| formula | system | theory | remark | kinetic energy Ek of Ar after scattering from the surface [eV] | reflected Ar energy as a percentage of its incident energy [%] |
|---|---|---|---|---|---|
| (0001) facet of a graphite crystal | one impact of a neutral 30 eV Ar atom, incident along the normal, aimed at a point 0.1 Å from the middle of the widest gap between the top atoms, on a line that passes 1.32 Å from C at the top and 1.36 Å from C at the top, slab at 0 K | RPBE molecular dynamics | not checked against measurements; the slab relaxed to another structure in this functional; one trajectory, not a mean | 2.03 | 6.8 |
| rearranged form of amorphous SiO2 with F | one impact of a neutral 35 eV Ar atom, incident along the normal, aimed at a point 0.1 Å from the middle of the widest gap between the top atoms, on a line that passes 1.84 Å from F 0.5 Å below the top and 1.56 Å from O 1.2 Å below the top, slab at 0 K | r2SCAN molecular dynamics | not checked against measurements; the total energy wasn't well conserved; one trajectory, not a mean; a learned potential made the glass | 1.53 | 4.4 |